Simulation summary

Ga4Te5S (space group Cm); r2SCAN+D3(BJ) (remark: doubtful: it includes the strain energy of another functional's geometry); mixing enthalpy with respect to I41md Ga2S3 and I41md Ga2Te3: -8.774 meV/atom